[mBEEF] Ag3InGa2Se6 in C2/m, +4.5% uniaxial strain along [100] (remark: doubtful: the cells may differ in a second way, such as a distortion that only some of them made, so their differences needn't come from the stated change): electronic density of states near the Fermi level (within about 0.4 eV) = 0.117 states/eV per atom
[HSE] RuNi2Pt2Pd in I4mm, No. 107: electronic density of states near the Fermi level (within about 0.4 eV) = 0.501 states/eV per atom, spin polarization ratio near the Fermi energy = -3.64 %, largest local magnetic moment (spin contribution) = 1.244 Bohr magnetons
[HSE] W2Mo4AlGa in P-1, No. 2, P-1 order: electronic density of states near the Fermi level (within about 0.4 eV) = 0.360 states/eV per atom
[vdW-DF2] La4AsSe2S in Fmmm, No. 69: electronic density of states near the Fermi level (within about 0.4 eV) = 0.600 states/eV per atom
[WC] Mn3Sn2Se2 in R-3m, spins ferromagnetic: electronic density of states near the Fermi level (within about 0.4 eV) = 0.553 states/eV per atom, spin polarization ratio near the Fermi energy = -12.14 %, largest local magnetic moment (spin contribution) = 1.985 Bohr magnetons
[vdW-DF-cx] Nb3WFe2 in P4/mmm, spins alternating (100) planes: electronic density of states near the Fermi level (within about 0.4 eV) = 0.954 states/eV per atom, largest local magnetic moment (spin contribution) = 1.135 Bohr magnetons
[GGA-PBEsol] Nb4GeC3 in P63/mmc, No. 194: electronic density of states near the Fermi level (within about 0.4 eV) = 0.411 states/eV per atom
[MS-PBEl] SrMgNiPdSi2 in Cm, No. 8: electronic density of states near the Fermi level (within about 0.4 eV) = 0.419 states/eV per atom